DFT results

PBEsol predicts that Li<sub>3</sub>TbTl<sub>4</sub> (space group Im-3m) has a mean linear thermal expansion coefficient at 300 K (full QHA, PBEsol) of 25.1 10⁻⁶/K, a fraction of the positive thermal expansion canceled by negative-Grüneisen modes at 300 K (PBEsol) of 0.0 % and an isentropic temperature-pressure coefficient (PBEsol, 300 K) of 11.2 K/GPa.

r2SCAN predicts that CaN<sub>2</sub> (space group I4/mmm) has a ρ of 2.92 g/cm^3, an energy above the convex hull of competing phases of -71 meV/atom, a cohesion energy of 4.53 eV/atom and a DOS(E<sub>F</sub>) of 0.09 per eV per atom.

r2SCAN+rVV10 gives Li<sub>2</sub>HgSCl<sub>2</sub> (space group Cmc2<sub>1</sub>) a piezoelectric d coefficient for hydrostatic loading of 8.8 pC/N, a minimum principal piezoelectric strain coefficient for a field along the polar axis of -4.2 pC/N, a highest piezoelectric charge constant in shear of 21.3 pC/N and a highest piezoelectric coupling k² for thickness-shear vibration of 4.6 %.

PBEsol predicts that Li<sub>2</sub>SO<sub>4</sub> (space group Fddd) has an ε<sub>inf</sub> of 2.56, a wavenumber of the lowest optical phonon at the Γ point of -125 cm^-1 and a max. Gamma-point phonon frequency (incl. LO/TO splitting) of 1195 cm^-1.

r2SCAN, from the optical spectrum gives Lu<sub>3</sub>B<sub>2</sub>N<sub>2</sub> (space group R-3m) a plasma frequency ω<sub>p</sub> of the free electrons of 3.10 eV.

r2SCAN gives Cu<sub>2</sub>Ga<sub>2</sub>Te<sub>3</sub>S (space group C2) a calculated VBM–CBM gap of 0.8 eV.

HSE06 gives CsInBr<sub>3</sub> (space group Fm-3m) a calculated VBM–CBM gap of 1.1 eV.

r2SCAN gives Li<sub>4</sub>Ca<sub>3</sub>Si<sub>2</sub>N<sub>6</sub> (space group C2/m) a net spin moment of 0.0 μ_B/atom.